Computed values

Task: estimate the HSE06 result for a substitutional Nb impurity (NbGe) in diamond-cubic Ge (Fd-3m, #227) (at the measured lattice, charge -1, spin 1, about Td symmetry, nucleus: Ge with 4 Ge at 2.44 to 2.45 Å, 4.04 Å from the atom with the most spin, mean of 12 alike) (remark: the isotropic part lacks core polarization).
Answer: isotropic ⁷³Ge hyperfine coupling a -8.54 MHz and axial ⁷³Ge hyperfine coupling b (A∥ = a + 2b) -0.26 MHz

Task: estimate the G0W0@ωB97X-D3(BJ)//ωB97X-D3(BJ) result for gaseous GaMe2(Me-amd) (name: (N,N'-dimethylacetamidinato)dimethylgallium) (remark: not checked against measurements).
Answer: binding energy of occupied level 2 (counted from the highest, with levels of like energy grouped) 9.2 eV, binding energy of occupied level 3 (counted from the highest, with levels of like energy grouped) 9.8 eV, binding energy of occupied level 4 (counted from the highest, with levels of like energy grouped) 10.8 eV, binding energy of occupied level 5 (counted from the highest, with levels of like energy grouped) 11.8 eV, binding energy of occupied level 6 (counted from the highest, with levels of like energy grouped) 13.1 eV and binding energy of occupied level 7 (counted from the highest, with levels of like energy grouped) 13.2 eV

Task: estimate the r2SCAN result for Ba incorporated on the Mg sublattice (BaMg) in MgZnO2 (Pmc21, #26) (alloy with ordered site occupancies).
Answer: distance from the Ba atom to its nearest neighbour, O (charge +1) 2.39 Å, displacement of the Ba atom from the lattice site (charge +1) 0.17 Å, distance from the Ba atom to its nearest neighbour, O (charge 0) 2.44 Å and displacement of the Ba atom from the lattice site (charge 0) 0.15 Å

Q: What does ωB97M-V/SMD//B3LYP-D4 with 12 explicit outer waters give for the aqueous equilibrium [Pt(CH3N5)(OH)(H2O)2]⁺ ⇌ [Pt(CH2N5)(OH)(H2O)2] + H⁺ (ligand, in any protonation state: 5-aminotetrazolate) (remark: this method missed its lab check; the method's mean absolute error on like measurements is 1.6 log units)?
A: The pKa at 25 °C is 3.5 and the standard Gibbs energy of reaction at 25 °C is 20.2 kJ/mol.

Q: What does HSE06 on r²SCAN geometries give for an In atom (bonded to 5 O at 2.05 to 2.38 Å) in In-Ga-O in the amorphous phase (In:Ga at. ratio 1:1) (defect-free, melt-quenched sample 6) (remark: such values missed their lab check, which had only other elements; a learned potential made the glass)?
A: The quadrupole coupling C_Q of ¹¹⁵In is -91 MHz.

Q: What does PBEsol on r²SCAN+rVV10 geometries give for a shorted capacitor of polar (Pca21) Hf0.5Zr0.5O2 (111) between Ru(0001) electrodes (6 cation planes thick, ordered alloy, hcp Ru strained to fit the film, abrupt single-domain model, polarization counted from cubic fluorite, with Nb in place of the metal of the electrode's first plane at its top interface, polarized toward the top interface) (remark: not checked against measurements; the film became distorted at an interface)?
A: The out-of-plane electric field in the film (negative if it opposes the polarization) is -3.3 MV/cm.

Q: What does HSE06 give for a vacancy–Si defect pair (VP–SiIn) in cubic InP (F-43m, #216) (charge +1, spin 1/2, about Cs symmetry, nucleus: P with 4 In at 2.55 to 2.57 Å, 6.28 Å from the atom with the most spin, mean of 2 alike)?
A: The net spin on the atom (in its Voronoi cell) is 0.018 electrons, the net s spin on the atom (in its PAW sphere) is 0.002 electrons and the net p spin on the atom (in its PAW sphere) is 0.009 electrons.

Q: What does r²SCAN on r²SCAN+rVV10 geometries give for intact adsorbed Si2H6 on hydroxylated wurtzite ZnO(0001), with 5.6 bridging OH per nm² (coverage 0.92 per nm²) (remark: the slab has an unscreened polarization field; at best metastable, as a reacted form is lower; a bond of the surface opens)?
A: The shift of the vacuum level by the adsorbate (relative to the adsorbate-free surface) is 1.16 eV.